Computed values

* a-InGaZnO (In:Ga:Zn = 2:3:1), O atom (bonded to 3 Ga; 2.62 Å from the defect) at an O vacancy holding one H (charge +1; as H on metal; the missing O was bonded to 1 In, 2 Ga and 1 Zn; nearest metals Ga at 2.0 Å, Ga at 2.2 Å, Zn at 2.2 Å, In at 2.6 Å and Ga at 2.9 Å): HSE06 on r2SCAN geometries (remark: such values missed their lab check; a learned potential made the glass; includes a lasting rearrangement of the glass) electric quadrupole coupling constant C_Q of the O-17 nucleus 6.18 MHz
* TiSi2 [Cmcm], interstitial Si: r2SCAN + transition-state theory with r2SCAN vibrations (remark: this method missed its lab check on diffusion in compounds) log₁₀ of the defect's own diffusivity parallel to c (cm²/s, not multiplied by defect concentration) at 300 °C -10.4
* gas-phase ligand exchange Ru(CH3)Cp(CO)2 + AlH3 → RuH(CH3)(CO)2 + AlH2Cp: ωB97M-V//ωB97X-D3(BJ) (remark: not checked against measurements) enthalpy change from reactants to products at 298 K 146.0 kJ/mol, ΔrG(100 °C, 1 bar) 122.5 kJ/mol, ΔrG(200 °C, 1 bar) 116.1 kJ/mol, ΔrG(300 °C, 1 bar) 109.7 kJ/mol, ΔrG(400 °C, 1 bar) 103.2 kJ/mol
* HF(a) → F(a) + H(a) on the Mo(110) surface predosed with carbon to a coverage of 11.6 atoms/nm², cell cross-section 1.12 nm^2: harmonic transition-state theory on RPBE//rev-vdW-DF2 (remark: the layer has a lower arrangement that the search missed; the surface itself rearranges; counts from the reactant's rearranged layer; the search may have missed a lower arrangement of the layer; may include a further rebuilding of the surface; any barrier to entering the layer is left out) common logarithm of the reaction probability per surface collision from the gas phase at 300 °C, layer blocking not included -3.6
* a 3-atom Co cluster on θ-TaN(0001), with a full layer of NH in the places of the next N, unreacted with the surface: PBEsol (remark: the same calculation in r2SCAN+rVV10 missed its lab check; an idealized termination) energy of the heaped or upright form less the flat-lying form 2.06 eV
* gaseous IrH⁺, quartet, cation of: iridium monohydride: ωB97M-V//ωB97X-D3(BJ) (remark: the doublet is spin-contaminated, so the true gap may differ much) electronic spin-state splitting E_doublet − E_quartet 0.31 eV
* a-SiN:H with 20 at.% H (Si44N62H26 model), one Kr atom, lowest-energy site in one cell, centered 2.78 Å from the nearest atom of the pristine glass, shortest contact Kr–H 2.79 Å: PBE0-D3(BJ) on r2SCAN+rVV10 geometries (remark: not checked against measurements; the glass is a bond-switching model) incorporation energy relative to the isolated gas species (negative if bound) -0.42 eV
* CHCHCHC(CH)CHC(ads) on O-precovered Ru(0001) with an O areal density of 3.9 × 10^14 cm⁻², cell cross-section 1.02 nm^2: RPBE//rev-vdW-DF2 (remark: the same calculation in rev-vdW-DF2 missed its lab check on clean surfaces; the layer rearranges into a higher form than its reference, and a lower one may exist) formation energy w.r.t. CH4(g) + H2(g) 9.73 eV, adsorption energy difference from the bare surface (positive if weaker) 1.06 eV
* Mo3Al [Pm-3n], free-standing 0.79 nm diameter [100] nanowire, 16 atoms per repeat, as Al4Mo12: r²SCAN (remark: magnetic here, unlike the bulk, perhaps spuriously; another spin state competes) maximum atomic magnetic moment 0.46 μB, min. on-site moment μ_min (negative if antiparallel to μ_max) -0.06 μB, net magnetic moment per 16-atom cell (sum of atomic moments) 2.46 μB
* w-Al0.67Sc0.33N:La with La at 8.33% of cation sites, 0% biaxially strained (0001) film, disorder represented by a single Al28Sc16La4N48 SQS, concerted polarization flip through the flat-layered hexagonal structure: LDA (remark: the same calculation in r2SCAN+rVV10 missed its lab check; real films switch at far lower fields) intrinsic Ec from the steepest slope of the path (forward) 24.1 MV/cm, intrinsic switching field from the maximum slope of the energy path, backward 24.7 MV/cm
* Zn and Zr co-doped wurtzite GaN (25% and 25% of cation sites, respectively), cell and ions relaxed to zero stress, single Ga24Zn12Zr12N48 SQS cell: r²SCAN (remark: the same calculation in r2SCAN+rVV10 missed its lab check) electronic dielectric constant in the basal plane 6.34, ε∞ (E ∥ c) 6.48
* a-HfO2 surface, no adsorbates, etch step *Hf + *OH + HBr(g) → *Hf-Br + H2O(g) (HBr turning OH into H2O; once the site has reacted with 1 HBr), 1.19 nm^2 surface supercell: rev-vdW-DF2//r2SCAN+rVV10 (remark: not checked against measurements; one patch of a glass that a learned potential made; the barrier may be largely the molecule's release from another site) energy barrier from the adsorbed state 1.43 eV, transition state energy with respect to the separated reactants 0.83 eV, Ea,rev (from the adsorbed products) 0.61 eV
* transition state of the gas-phase reaction Al(CH3CH(CH3)O)(CH3)2 + cyclo[CH2SiH2CH2SiH2] → Al(CH2SiH2CH2SiH2OCH(CH3)2)(CH3)2, singlet path; second reactant: a molecular model of a carbosilane ring of two Si; surface modeled: a low-k organosilicate: ωB97X-D3(BJ) (remark: another of the model's groups binds in the highest saddle, which may lie too low) magnitude of ν_imag 159 cm⁻¹, bond length d_Al–H of the additional bond between the two reacting species 2.08 Å, Mayer bond order of the additional Al–H bond between the two reactants 0.13, Hirshfeld partial charge summed over the first reactant's atoms 0.03 e
* bare rutile TiO2(110), reaction Ti* + TaCl5(g) → [1 Ta in Ti's place, with 1 Cl adsorbed]* + TiCl4(g) at a top Ti atom (originally bonded to 5 O), 1.15 nm² cell: ωB97M-V//r2SCAN+rVV10 (remark: not checked against measurements; sensitive to the slab's thickness) ΔE_conv -1.16 eV
* hydrogen interstitial defect in amorphous In-Ga-Zn oxide of metal composition In:Ga:Zn = 1:3:6, average over samples: DD-PBE0 (remark: a learned potential made the glass; not checked against measurements) depth of the (+1/-1) level below the conduction band edge with each charge state at its most stable site and only the hydride counted at -1 -0.06 eV
* free-standing Hf0.5Zr0.5O2 slab (parent phase: polar orthorhombic Pca21, orientation: (011), cation layers: 12), polar axis along c, alternating Hf and Zr planes, 1 OH⁻ adsorbed on the positive surface and 1 H⁺ on the negative surface per 37 Å² cell: r2SCAN+rVV10 (remark: not checked against measurements) Δd_1,2/d_bulk (cation layers counted from the positive-polarization face) -22.0 %, Δd_2,3/d_bulk (cation layers counted from the positive-polarization face) 10.2 %, Δd_3,4/d_bulk (cation layers counted from the positive-polarization face) -2.8 %, Δd_4,5/d_bulk (cation layers counted from the positive-polarization face) 1.8 %, Δd_5,6/d_bulk (cation layers counted from the positive-polarization face) -0.9 %, Δd_6,7/d_bulk (cation layers counted from the positive-polarization face) 0.4 %
* ZnInGaO4 [R3m], Ta on Ga's site, ordered model, charge +2, no free-carrier scattering, 1e20 defects/cm³: r2SCAN + T-matrix and Boltzmann transport (remark: this method missed its lab check on dopants that give free carriers; the defect's scattering is probably a little low; the real, disordered material conducts heat much less well) phonon thermal conductivity normal to the c-axis at 300 K 21.4 W/(m K), phonon thermal conductivity parallel to the c-axis at T = 300 K 17.0 W/(m K)
* a-InGaZnO (In:Ga:Zn = 4:1:1), H atom (neighbours In at 1.81 Å (which has 4 O), In at 2.02 Å (5 O), In at 2.40 Å (5 O); nearest O at 2.42 and 2.56 Å) at interstitial H (charge -1; as H on metal; nearest metals In at 1.8 Å, In at 2.0 Å, In at 2.4 Å, In at 3.2 Å and In at 3.6 Å): LAK on r2SCAN geometries (remark: such values missed their lab check, which had only other elements; a learned potential made the glass; the structure isn't a minimum in HSE06; usually not the lowest form at this charge; includes a lasting rearrangement of the glass) C_Q(²H) 0.067 MHz, EFG asymmetry parameter η 0.32
* an isolated pair of neutral Br and Pd atoms, lowest electronic state found, relative to the separate atoms: scalar-relativistic LDA (remark: not checked against measurements) energy relative to the separated atoms at R = 1.3 Å 40.61 eV, energy relative to the separated atoms at R = 1.4 Å 24.30 eV, energy relative to the separated atoms at R = 1.5 Å 13.88 eV, energy relative to the separated atoms at R = 1.6 Å 7.168 eV, energy relative to the separated atoms at R = 1.8 Å 0.173 eV, energy relative to the separated atoms at R = 2 Å -2.448 eV
* gas-phase reaction CoCp(CO)(SMe2) → CoCp(CO) + Me2S: CCSD(T)//PBE0-D3(BJ) (remark: a ground state's spin is unsure; a large T1 diagnostic) bond dissociation enthalpy, ΔH_298 119.9 kJ/mol
* the reaction Rh(CH2CHCH2)3* → Rh(CH2CHCH2)2(CH2CHCH)* + H* on Rh(111) precovered with 3.2 CH2CHCH2 per nm², 1.57 nm² cell: RPBE//rev-vdW-DF2 saddle-point energy with respect to the gaseous reactant 3.21 eV
* NH adlayer on the Ru/Si-terminated RuSi(110) surface (CsCl structure), cell cross-section 0.97 nm^2: optB88-vdW//rev-vdW-DF2 (remark: not checked against measurements) mean reaction energy per adsorbate for forming the adlayer from NH3(g) and H2(g), at 1.0 nm⁻² -0.13 eV, mean reaction energy per adsorbate for forming the adlayer from NH3(g) and H2(g), at 4.1 nm⁻² -0.20 eV
* a-InGaZnO (In:Ga:Zn = 1:3:2), Zn atom (bonded to 4 O at 1.92 to 1.99 Å), defect-free, melt-quenched sample 7: HSE06 on r2SCAN geometries (remark: such values missed their lab check; a learned potential made the glass) zinc-67 quadrupolar coupling C_Q 9.8 MHz
* LaF3(0001), ligand transfer F* + SiCl4 → Cl* + SiFCl3, which hands Cl to a top La atom (originally bonded to 9 F; already with 1 Cl in place of as many F), 1.33 nm² cell: r2SCAN+rVV10 ΔZPE_ads (before reaction) 0.02 eV
* indium gallium oxide (amorphous, 1 In per 5 Ga), O atom (bonded to 3 Ga at 1.83 to 2.02 Å), defect-free, melt-quenched sample 2: r2SCAN with semicore states (remark: such values missed their lab check; a learned potential made the glass) electric quadrupole coupling constant C_Q of the O-17 nucleus 5.30 MHz
* tetragonal P42/nmc Hf0.5Zr0.5O2 with Al substituting 12.5% of the cation sites and charge-compensating vacancies on 3.12% of the O sites, cell and ions relaxed to zero stress, single Hf14Zr14Al4O62 SQS cell: r²SCAN (remark: not checked against measurements; the tetragonal cell is distorted, and is tetragonal only on average) average high-frequency dielectric constant ε∞ 4.67
* gaseous Al(tBu)3, name: tris(tert-butyl)aluminium: r2SCAN-D4//ωB97X-D3(BJ) adiabatic ionisation energy 7.11 eV
* perovskite SrTiO3 with 1 La for Sr and 1 Al for Ti in 4 formula units, lowest arrangement found, (001) film clamped to the lattice of LaNiO3, space group P2, pseudocubic axes a ≤ b, single domain at 0 K and fixed strain: LDA (remark: the same calculation in r2SCAN+rVV10 missed its lab check; for one orientation of the dopants; omits the quantum motion that keeps real SrTiO3 non-polar) orientationally averaged static dielectric constant 65.1, zero-frequency dielectric constant for E ⊥ film plane 65.0, εs along a 53.0, static dielectric tensor component εbb 77.2, total (ionic + electronic) dielectric constant in the c direction 65.0
* otherwise H-covered Si(001)-2×1, reaction Si3H8(g) → SiH(SiH3)2* + H* (dissociative adsorption; SiH(SiH3)2 goes to the Ge atom and H to the Si atom) at the two atoms of one dimer (bare Si and bare Ge), 2.36 nm² cell: r2SCAN+rVV10 (remark: not checked against measurements) ΔE_ads before reaction (negative if bound) -0.62 eV, reaction energy relative to the separated reactants -2.41 eV
* gaseous MoCl5(NHMe)⁺, doublet, cation of: pentachloro(methylamido)molybdenum: ωB97X-D3(BJ) (remark: the ion is at best metastable) widest angle at molybdenum between Mo–Cl and Mo–N bonds 179 degrees
* Sc-doped polar orthorhombic ZrO2 (Pca2₁) with Sc on 6.25% of cation sites and charge-compensating vacancies on 1.56% of O sites, one Zr30Sc2O63 quasi-random supercell as a single-domain (111) film, equibiaxial strain of -2%, Voigt axes set with 1 on the long axis and 3 on the polarization vector counted from the fluorite structure: PBEsol (remark: not checked against measurements) out-of-plane d33,f of a substrate-clamped film -2.94 pm/V
* gas-phase reaction Si(CH3)2(N(CH3)2)2 + SiCl(OSiH3)3 → SiCl(CH3)2(N(CH3)2) + Si(OSiH3)3(N(CH3)2), second reactant: a molecular model of a chloride; surface modeled: silica: ωB97X-D3(BJ) entropy change of the reaction at 298 K and 1 bar -6.4 J/(mol K), zero-point energy difference (products minus reactants) 2.3 kJ/mol